Calculated properties

Crystal & Space group & Case & Theory & Result \\
\hline
Ho2NiAl8 & P4/mmm & - & DFT (r2SCAN) & K0 94 GPa \\
Ga2InIr3 & P-3m1 & - & DFT (r2SCAN) & crystal density 15.38 g/cm³; energy above the convex hull of competing phases 101 meV per atom; cohesive energy 5.18 eV per atom; D(EF) 0.42 per eV per atom \\
Sn2Mg4Sr & P42/mnm & (301) slab & DFT (r2SCAN) & γ_surf 0.70 J/m² \\
Al5Cu & P4/mmm & - & DFT (r2SCAN) & elastic shear modulus 41 GPa; elastic modulus 110 GPa \\
Lu3Hg5Tl & P63/mcm & - & DFT (r2SCAN) & crystal density 13.65 g/cm³; energy above the convex hull of competing phases 27 meV per atom; cohesive energy 2.27 eV per atom; D(EF) 0.46 per eV per atom \\
tetragonal strontium hafnate & I4/mcm & - & an optimally tuned hybrid (PBE-based, with a spin-orbit correction) & calculated direct–fundamental bandgap difference (optimally tuned hybrid functional) 0.00 eV \\
ilmenite silver antimonate & - & - & DFT (r2SCAN) & crystal density 6.67 g/cm³; cohesive energy 3.92 eV per atom \\
BaSb2 & P21/m & (013) slab & r²SCAN+rVV10 & vacuum work function 3.43 eV \\
thorite (thorium silicate) & - & - & HSE06 (on a learned potential's structures, which DFT didn't relax again where its forces were small, with any size correction from that potential's own relaxations, and in HSE06's lattice) & HSE06 migration barrier of interstitial Cu along the lowest-energy path 0.1 eV \\
ordered CuGaSe1.5S0.5 & C2 & (101) slab & DFT (r2SCAN) & γ_surf 0.50 J/m² \\
Sc7Mg48YLi8O64 & I4/mmm & - & DFT (r2SCAN) & crystal density 3.64 g/cm³; energy above the convex hull of competing phases 29 meV per atom; cohesive energy 5.43 eV per atom \\
Cu8Be15InGa8Te32 & P-4 & - & HSEsol & E_form -0.41 eV per atom \\
ZnNi12Cr3 & P4/mmm & - & DFT (r2SCAN) & crystal density 8.72 g/cm³; energy above the convex hull of competing phases 30 meV per atom; cohesive energy 4.24 eV per atom; D(EF) 1.01 per eV per atom \\
ordered Sb2Se2.625S0.375 & P-1 & Co_Sb & r²SCAN+rVV10, against HSE06's band edges & donor ionisation energy (EC − ED) 1.34 eV; acceptor ionization energy 0.50 eV; depth of the defect's deepest level from the nearer band edge 0.50 eV \\
YTa7O19 (yttrium heptatantalate) & P-6c2 & - & hybrid DFT (HSE06) & E_form -3.04 eV per atom \\
manganochromite (manganese chromite) & - & (100) slab & HSE06, as a correction to r²SCAN+rVV10 & HSE06 ionisation potential (IP) 5.27 eV; depth of the HSE06 conduction band edge below the vacuum level at the most stable surface 1.46 eV \\
BeMgSi2As4 & I-4 & - & r²SCAN+rVV10 & E_form -0.31 eV per atom \\
Ca2Pd2Sb & C2/c & (101) surface & DFT (r2SCAN) & vacuum work function 3.59 eV \\
ZnGeO3 & Pnma & - & hybrid DFT (HSE06) & calculated band gap 4.01 eV \\
InMg2PN4 & Pmn21 & - & DFT (r2SCAN) & ε_STH − ε_VBM 0.57 eV; energy gain upon hole self-trapping 0.11 eV \\
CaBi2Te4 & R-3m & - & r²SCAN+rVV10 & crystal density 6.67 g/cm³; energy above the convex hull of competing phases 23 meV per atom; cohesive energy 3.19 eV per atom \\
Zn2OS & I-42d & - & hybrid DFT (HSE06) & calculated Eg^dir 2.59 eV \\
Cu20Tb3Sb11 & F-43m & - & DFT (r2SCAN) & K0 90 GPa \\
In3AgAs2Se2 & P-4m2 & - & HSE06 with spin-orbit coupling where it matters, averaged at 300 K, over all directions & HSE06 mean hole effective mass mh* 0.60 mₑ \\